formula; symmetry; theory; result
Sn₂Pb₆Se₅Te₃; Pm; rVV10; V/N 32.1 Å^3/atom
EuVO2S; P4/mmm; MACE-MPA-0 (machine-learned potential); compression modulus 112 GPa